Computed values

| formula | case | theory | remark | Arrhenius activation energy at 250 °C, relative to the adsorbed state [eV] | log10 of the forward rate constant from the adsorbed state (s⁻¹) at 250 °C | log10 of the rate constant of the reverse reaction in s⁻¹ at 250 °C | decadic logarithm of the reaction probability per incident molecule at 250 °C |
|---|---|---|---|---|---|---|---|
| amorphous SiO2 with 4.1 OH/nm² | reaction CCTBA → Co2(CO)5(C6H10)* + CO (CCTBA = dicobalt hexacarbonyl tert-butylacetylene), in-plane cell area 1.45 nm², pressure of the gas 10 Pa | transition-state theory on optB88-vdW//r2SCAN+rVV10 | r2SCAN+rVV10 missed its lab check on sticking probabilities; a lower path may exist; one patch of a glass that a learned potential made; the saddle may be that of another motion; the slab has a lower form | 1.68 | -1.0 | 9.6 | -8.6 |